Calculated properties

formula  symmetry  system  functional  remark  heat of formation [eV/atom]  observed
monoclinic Ba₈AuIn₂  C2/m  -  vdW-DF2  doubtful: it includes the strain energy of another functional's geometry  -0.4  -
orthorhombic La₂Ni₃Pd₂Au₂  Fmm2  -  LDA  doubtful: it includes the strain energy of another functional's geometry  -0.5  -
tetragonal Zr₂Co₂Au  P4/mbm  -  GGA-PBEsol  -  -0.5  -
tetragonal Hf₃Cr₂N₅  I4/mmm  -  r²SCAN  -  -1.5  -
tetragonal CaPtCuGa₂  P4/nmm  -  PET-OMat-S (machine-learned potential)  -  -0.6  -
BaSrCu2O8  P1  -  r²SCAN  -  -1.3  -
TiPtCu4  F-43m  -  GGA-PBEsol  -  -0.3  -
trigonal V₂Fe  P3̄m1  -  r2SCAN+rVV10  -  0.0  -
Mg2Sc3Cu  P4/mmm  -  r²SCAN  -  -0.1  -
orthorhombic Ti₅Ge  Cmmm  -  r2SCAN+SOC  doubtful: it includes the strain energy of another functional's geometry  -0.3  -
hexagonal LaAu₃  P6₃/mmc  -  PET-OMat-S (machine-learned potential)  -  -0.7  -
Sc5Ir4Pd  P4/mmm  -  LDA  doubtful: it includes the strain energy of another functional's geometry  -1.0  -
monoclinic Ga₃Al₃Sb₂PAs₃  Cm  -  GGA-PBEsol  -  -0.3  -
SrMg2PtGa  I4mm  -  r²SCAN  -  -0.6  -
rhombohedral La₂Pd₆Al  R3̄m  -  optB86b-vdW  doubtful: it includes the strain energy of another functional's geometry  -0.9  -
monoclinic CoTeI  C2/m  -  rVV10  -  -0.3  -
monoclinic Zr₂SnTiTe₈  C2/m  -  PET-MAD-S 1.6 (machine-learned potential)  doubtful: it includes the strain energy of another functional's geometry  -0.8  -
HfSeTe  Pm  -  SevenNet-l3i5 (machine-learned potential)  doubtful: it includes the strain energy of another functional's geometry  -1.1  -
rhombohedral InSnI₃  R3̄  -  r²SCAN  -  -0.6  -
rhombohedral ordered Hg₀.₅Mg₀.₅Te  R3m  -  r²SCAN  -  -0.6  -
monoclinic TaMoAs₄  P2/m  -  MACE-MPA-0 (machine-learned potential)  -  -0.4  -
trigonal InBP₂  P3m1  -  r²SCAN  -  0.1  -
trigonal RhCoNiAl₃  P3m1  -  LDA  doubtful: it includes the strain energy of another functional's geometry  -0.8  -
Pt₃S₂Te₂Se₂  -  ultrathin sheet  AM05  doubtful: it includes the strain energy of another functional's geometry  -0.3  -
monoclinic ordered TaPtSi₀.₇₅Ge₀.₂₅  Cm  -  MACE-MPA-0 (machine-learned potential)  -  -0.5  -
Mg2C3  Pnnm  -  AM05  doubtful: it includes the strain energy of another functional's geometry  0.3  formation enthalpy = 79.5 kJ/mol (298 K)
ZrPt4Hg4  I4/mmm  -  r2SCAN-L  doubtful: it includes the strain energy of another functional's geometry  0.0  -
WMoSTeSe2  Cm  -  PET-OMat-S+D3(BJ) (machine-learned potential)  -  -0.6  -
BaNb2O6  Pbam  -  r²SCAN  -  -3.2  -
tetragonal Hf₅PtZn₄  P4/mmm  -  r2SCAN+D3(BJ)-ATM+SOC  doubtful: it includes the strain energy of another functional's geometry  -0.4  -
monoclinic Bi₂InSbSTe₅  Pm  -  LDA  doubtful: it includes the strain energy of another functional's geometry  -0.2  -
Sc4AsSe4  I4/m  -  BEEF-vdW  doubtful: it includes the strain energy of another functional's geometry  -1.6  -